compound & space group & case & theory & remark & result \\
\hline
regular As-As bond + H, near the Al$_{2}$O$_{3}$/GaAs(001) interface, As-terminated & - & 1.0 Å deep in GaAs, interface 1, top As-terminated GaAs(001)/Al$_{2}$O$_{3}$ interface & HISS & one site in one model; a metastable level in HSE06; the same calculation in HSE06 missed its lab check & E$_{t}$ − E$_{v}$ (0/-1), GaAs 0.36 eV \\
reaction Ru(Me-amd)2(CO)2* → Ru(CH3NC(CH3)NCH2)(Me-amd)(CO)2* + H* on Al-terminated RuAl(100) precovered with 1.9 CH3CH(CH2)CH3 per nm² & - & 1.61 nm² cell, Me-amd: N,N'-dimethylacetamidinate & optB88-vdW//rev-vdW-DF2 & the same calculation in rev-vdW-DF2 missed its lab check on clean surfaces' barriers; it binds differently on the clean surface & ΔΔE_TS (covered − clean, each vs. gas phase) -0.95 eV \\
amorphous ternary oxide containing gallium and zinc in a mole ratio of 1 to 5 & - & H atom (neighbours Zn at 1.67 Å (which has 2 O), Zn at 1.88 Å (3 O), Zn at 2.04 Å (4 O); nearest O at 2.52 and 2.64 Å) at an O vacancy holding two H (charge 0; as two H on metals; the missing O was bonded to 1 Ga and 3 Zn; nearest metals Zn at 1.6 Å, Ga at 2.0 Å, Zn at 2.2 Å, Zn at 2.3 Å and Ga at 3.3 Å) & r²SCAN & such values missed their lab check, which had only other elements; a learned potential made the glass & C_Q (e²qQ/h) of ²H 0.039 MHz; electric field gradient asymmetry parameter 0.64 \\
product adduct Sc(N(CH$_{3}$)$_{2}$)2(NH$_{2}$NH)···HN(CH$_{3}$)$_{2}$ of the gas-phase protolysis of Sc(N(CH$_{3}$)$_{2}$)3 by N$_{2}$H$_{4}$ & - & singlet spin state & PW6B95-D3(BJ)//ωB97X-D3(BJ) & not checked against measurements & 298 K enthalpy referenced to the isolated reactants -154.9 kJ/mol \\
clean CoSi$_{2}$(111) surface with Si–Co–Si trilayer termination & - & W atom (in Cl5W; bonded to 5 Cl, and to Co and Si of the surface) of reacted WCl6 (split into Cl5W (on Co and Si) and Cl (on Si)), θ = 0.91 nm⁻² & RPBE ΔSCF on r2SCAN+rVV10 geometries & not checked against measurements; other products may be lower; less sure for a transition metal in a compound & W 4f7/2 BE shift from W with 6 bonded Cl neighbors in WCl$_{6}$ vapor (WF of the adsorbate-free surface added) -5.20 eV \\
alpha-aluminum(III) oxide & - & Ca incorporated on the Al sublattice adjacent to an O vacancy, charge 0, spin 1/2, about C1 symmetry, nucleus: Al with 5 O at 1.76 to 1.98 Å, 3.79 Å from the atom with the most spin & PBEsol on HSE06 geometries & the isotropic part lacks core polarization & ²⁷Al isotropic hyperfine coupling constant 40.9 MHz; b(²⁷Al) = (A$_{∥}$ − A$_{iso}$)/2 5.44 MHz \\
V_O near the Al$_{2}$SiO$_{5}$/GaN(0001) interface & - & 1.5 Å into the amorphous Al2SiO5 from interface 2, the N face, (000-1), of GaN against Al2SiO5, at a site bonded to 2 Al + 1 Si, Fermi level at the VBM of GaN, against O2 molecules & HISS & one site in one model; the defect moves or rebonds away from this site; its rebonding leaves an atom further out short of a bond; a lower structure may be missing; not checked against measurements & ΔE$_{f}$, charge state +2 -1.39 eV \\
reaction Cu(P(CH3)3)(Cp)* → Cu(cyclo[CCHCHCHCH])(P(CH3)3)* + H* on Al-terminated θ-CuAl2(001) precovered with 16.4 H per nm² & - & 1.83 nm² surface supercell & RPBE//rev-vdW-DF2 & the surface itself rearranges; the layer rearranges into a higher form than its reference, and a lower one may exist; may include a further rebuilding of the surface & E$_{TS}$ relative to the gas-phase reactant 2.47 eV; ΔΔE_TS (covered − clean, each vs. gas phase) 1.95 eV \\
ScF$_{3}$(100) (6-fold coordinated site) & - & reaction Sc* + F* + SiBr4(g) → ScBr* + SiFBr3(g) at a top Sc atom (originally bonded to 6 F), surface unit cell of 1.62 nm² & RPBE//r2SCAN+rVV10 & not checked against measurements & reaction energy of the ligand's uptake -0.17 eV \\
hydroxylated hexagonal La2O3(0001), with 10.0 OH per nm² & - & C atom (in C5H7O2; bonded to H and 2 C) of reacted acetylacetone (enol) (split into C5H7O2 (on La) and H (on O)), coverage 0.83 per nm² & r2SCAN ΔSCF on r2SCAN+rVV10 geometries & not checked against measurements; one of several forms of this termination; the surface is metastable, as it has a lower form; other products may be lower & initial-state part of the C 1s shift (relative to C bonded to H and 2 C in gaseous Hacac) -0.77 eV \\
rhombohedral barium metatitanate & - & S incorporated on the O sublattice & DD-RSH-CAM & a further charge may be stable & most positive stable charge 4 e; lowest value of q among the stable charge states 0.00 e \\
gaseous Ge(SiCl3)Cl3 & - & name: trichloro(trichlorosilyl)germane & binary-encounter-Bethe (BEB) theory on G0W0 levels//ωB97X-D3(BJ) & this method missed its lab check & total electron ionization (EI) cross-section maximum 25.3 Å² \\
α-cristobalite SiO2(101) with 4.9 single silanols per nm² & - & band of the O-H stretch of hydrogen-bonded OH bonded to Mo (one mode per cell) at the reacting site after the step O-MoCl3(OH)* + H2O → O-MoCl2(OH)2* + HCl (earlier: MoCl5 binds at O-H and loses Cl as HCl, then H2O replaces the grafted group's Cl with OH, releasing HCl), 1.6 nm² cell & r2SCAN+rVV10 & the product may have lower forms & bond length averaged over the stretching bonds 0.996 Å; Cartesian harmonic force constant k coupling the two atoms along their bond 34.3 eV/Å²; H···O hydrogen bond distance 1.66 Å \\
zinc blende Zn0.67Mg0.33O with In on 8.33% of the cation sites and compensating vacancies on 4.17% of the cation sites & - & stress-free, one quasi-random Zn26Mg16In4O48 cell & DFT-LDA & not checked against measurements & lattice parameter a 4.539 Å \\
bare (110) face of GaAs & - & C atom (bonded to 3 H and N; one of 8 alike) of intact adsorbed Ti(NMe2)4, θ = 0.74 nm⁻² & PBEsol ΔSCF on r2SCAN+rVV10 geometries & its lab check passed, but had no case like this & BE(C 1s) relative to E$_{vac}$ of the surface prior to adsorption (single-line experimental calibration) 291.12 eV \\
titanium monosilicide & Pnma & Pt in solid solution, Δμ$_{i}$ ≤ 0 and vacancy E$_{f}$ ≥ 0 as the only bounds on the rich limits, no limits from other compounds & RPBE on r2SCAN geometries & the same calculation in r2SCAN missed its lab check & Ti-rich equilibrium activation enthalpy of diffusion via V_Ti, with its most stable site as the zero of energy 8.58 eV; equilibrium activation energy Q for diffusion via Ti vacancies in the Si-rich limit, measured from its lowest-energy site 4.19 eV \\